DFT results

According to HSE06 hybrid DFT, near-interfacial V_O defect with one N atom added, a-HfO<sub>2</sub> on a-In<sub>2</sub>O<sub>3</sub> (5.4 Å into the a-HfO<sub>2</sub> from interface 1) (remark: one site in one model; one charge is only metastable; includes a wider rearrangement of the stack; this method missed its lab check) has a transition level above valence band of amorphous In2O3 (+1/0) of 2.55 eV.